With MACE-MPA-0 (machine-learned potential), we obtain for CdPb₃Se₂Te₂ (space group #160) (shear strain of +0.75% between the [11-20] and [1-100] directions) an E_strain of 0.066 meV per atom and a shear stress component of 0.090 GPa.
With PET-OMat-S (machine-learned potential), we obtain for rock-salt NZr (space group #225) (+3% strain applied along the [111] axis) an E_strain of 8.864 meV per atom and a uniaxial tensile stress (negative in compression) of 8.005 GPa.
With DFT (PBE), we obtain for Ba₂O₆TiZr (space group #123) ((001) biaxial strain, ε = +1.5%) an E_strain of 5.829 meV per atom and a half-trace of the in-plane stress tensor (compression negative) of 4.504 GPa.
Calculations on 14H-SiC (space group P3m1) (+2% biaxial strain in the (0001) plane) with DFT (PBE) (remark: doubtful) yield an E_strain of 13.56 meV per atom.
With PET-MAD-S 1.6 (machine-learned potential), we obtain for HfN₃NbTi (space group #44) (shear strain of +3% between the [010] and [100] directions) an E_strain of 2.255 meV per atom and a shear stress component of 2.217 GPa.
Calculations on Cd5SSe2Te2 (space group R3m) (-4.5% biaxial strain in the (0001) plane) with PET-OMat-S (machine-learned potential) yield an E_strain of 30.28 meV per atom and a half-trace of the in-plane stress tensor (compression negative) of -3.535 GPa.
With optB88-vdW, we obtain for a sheet of NbO2 (+0.5% biaxial strain in its plane) an E_strain of 0.537 meV per atom and a mean normal membrane stress (tension positive) of 1.379 N/m.
With revPBE, we obtain for CKO₂ (space group #55) (shear strain of +1.5% between the [010] and [001] directions) an E_strain of 0.019 meV per atom and a shear stress component of 0.030 GPa.
Calculations on Mo₃S₇SeV (space group #8) (shear strain of +3.38% between the [001] and [010] directions) with PBE+D3(BJ) yield an E_strain of 4.940 meV per atom and a shear stress component of 2.717 GPa.
Calculations on a sheet of SbI3 (-0.8% biaxial strain in its plane) with DFT (PBEsol) yield an E_strain of 0.554 meV per atom and a mean normal membrane stress (tension positive) of -0.147 N/m.
Calculations on MoSi2C3 (space group Imm2) (-2.25% uniaxial strain along [100]) with MACE-MPA-0 (machine-learned potential) yield an E_strain of 5.111 meV per atom and a uniaxial tensile stress (negative in compression) of -6.377 GPa.
Calculations on CdMgO₄Zn₂ (space group #38) ((001) biaxial strain, ε = -2.4%) with MACE-MPA-0+D3(BJ) (machine-learned potential) yield an E_strain of 7.987 meV per atom and a half-trace of the in-plane stress tensor (compression negative) of -4.004 GPa.
Calculations on ordered Sn₀.₂₅Si₀.₂₅Ge₀.₅ (space group #122) (biaxially strained by -3% in the (001) plane, cell otherwise fixed) with DFT (PBE) yield an E_strain of 21.38 meV per atom and a half-trace of the in-plane stress tensor (compression negative) of -4.760 GPa.
Calculations on Li8PbO6 (space group R-3) (-1.6% uniaxial strain along [0001]) with DFT (PBEsol) yield an E_strain of 1.238 meV per atom and a uniaxial tensile stress (negative in compression) of -2.309 GPa.
With CHGNet 0.3.0 (machine-learned potential), we obtain for Hf₂O₈VW (space group #65) (biaxially strained by +2% in the (100) plane, cell otherwise fixed) an E_strain of 13.45 meV per atom and a half-trace of the in-plane stress tensor (compression negative) of 8.599 GPa.
Calculations on AgLuO₁₂V₄ (space group #2) ((001) biaxial strain, ε = -1%) with DFT (PBEsol) yield an E_strain of 0.721 meV per atom and a half-trace of the in-plane stress tensor (compression negative) of -0.740 GPa.
Calculations on ordered Ge₁.₅Si₁.₅N₄ (space group #44) (biaxially strained by +2% in the (001) plane, cell otherwise fixed) with PET-OMAD-S (machine-learned potential) yield an E_strain of 13.79 meV per atom and a half-trace of the in-plane stress tensor (compression negative) of 11.51 GPa.
Calculations on SiGe (space group Pmma) (+2.4% biaxial strain in the (100) plane, other dimensions held) with Tersoff (force field) yield an E_strain of 15.29 meV per atom and a half-trace of the in-plane stress tensor (compression negative) of 4.552 GPa.
With DFT (PBE), we obtain for willemite-II N₄Si₃ (shear strain of +2.25% between the [001] and [110] directions) an E_strain of 3.238 meV per atom and a shear stress component of 4.724 GPa.
With PET-MAD-S 1.6 (machine-learned potential), we obtain for W (space group Im-3m) (+0.75% biaxial strain in the (110) plane) an E_strain of 2.265 meV per atom and a half-trace of the in-plane stress tensor (compression negative) of 3.088 GPa.
Calculations on ordered InP₀.₅As₀.₅ (space group #122) (+1.5% strain along [001], no Poisson relaxation) with DFT (PBE) yield an E_strain of 1.308 meV per atom and a uniaxial tensile stress (negative in compression) of 1.152 GPa.
With DFT (PBEsol), we obtain for MgPb₂S₂Se (space group #44) ((001) biaxial strain, ε = -1.5%) an E_strain of 3.953 meV per atom and a half-trace of the in-plane stress tensor (compression negative) of -1.747 GPa.
With PET-OMAD-S+D3(BJ) (machine-learned potential), we obtain for Mo₂S₃Se₅W₂ (space group #156) (biaxially strained by +1.6% in the (0001) plane, cell otherwise fixed) an E_strain of 7.852 meV per atom and a half-trace of the in-plane stress tensor (compression negative) of 4.262 GPa.
With PET-OMAD-S (machine-learned potential), we obtain for AlNbO₆Sr₂ (space group #123) (+1.5% strain along [100], no Poisson relaxation) an E_strain of 2.740 meV per atom and a uniaxial tensile stress (negative in compression) of 4.779 GPa.
With SevenNet-l3i5 (machine-learned potential), we obtain for AlGaO₆Sc₂ (space group #146) ((0001) biaxial strain, ε = -1.2%) an E_strain of 3.841 meV per atom and a half-trace of the in-plane stress tensor (compression negative) of -4.926 GPa.
With DFT (PBEsol), we obtain for ordered Cd₀.₅Zn₀.₅S (space group #156) ((11-20) biaxial strain, ε = -1%) an E_strain of 1.655 meV per atom and a half-trace of the in-plane stress tensor (compression negative) of -1.052 GPa.
With PET-OMAD-S+D3(BJ) (machine-learned potential), we obtain for S₅Se₃Sn₃Ti (space group #156) (+2.4% strain along [1-100], no Poisson relaxation) an E_strain of 4.604 meV per atom and a uniaxial tensile stress (negative in compression) of 2.834 GPa.
Calculations on AgCuSn (space group #139) (+1% strain applied along the [110] axis) with PET-MAD-S 1.6 (machine-learned potential) yield an E_strain of 0.267 meV per atom and a uniaxial tensile stress (negative in compression) of 0.501 GPa.
Calculations on ordered Mg₀.₅Zn₀.₅ (space group #194) (-1.2% strain applied along the [0001] axis) with MACE-MPA-0 (machine-learned potential) yield an E_strain of 0.399 meV per atom and a uniaxial tensile stress (negative in compression) of -0.581 GPa.
With PET-OMAD-S+D3(BJ) (machine-learned potential), we obtain for CuAu-ordered GaSb₀.₅As₀.₅ (space group #115) ((100) biaxial strain, ε = +1.5%) an E_strain of 4.258 meV per atom and a half-trace of the in-plane stress tensor (compression negative) of 1.809 GPa.
Calculations on Ba₃S₇Zr₂ (space group #139) ((001) biaxial strain, ε = -0.8%) with PET-MAD-S 1.6 (machine-learned potential) yield an E_strain of 1.530 meV per atom and a half-trace of the in-plane stress tensor (compression negative) of -1.155 GPa.
With PBE+D3(BJ), we obtain for CdCl₂ (space group #166) (+2% strain along [11-20], no Poisson relaxation) an E_strain of 1.092 meV per atom and a uniaxial tensile stress (negative in compression) of 1.025 GPa.